## non-crystalline In-Zn oxide of metal composition In:Zn = 1:5, Zn atom (bonded to 4 O; 2.68 Å from the defect) at interstitial H (charge -1; as a hydroxyl; nearest metals Zn at 2.4 Å, Zn at 2.6 Å, Zn at 2.7 Å, Zn at 2.9 Å and Zn at 3.0 Å)
DFT (r2SCAN) results
remark: not checked against measurements; a learned potential made the glass; it may ionize in a larger cell; metals trap two of the electrons, and in HSE06 such forms are almost never as stable as charge +1; without the cell's charged background, about 0.2 eV higher per unit of positive charge; with the core hole its sign may differ
initial-state Zn 1s binding-energy shift (relative to its element's mean in the defect-free film): -0.28 eV
initial-state Zn 1s binding-energy shift (relative to the same atom without the defect): 0.07 eV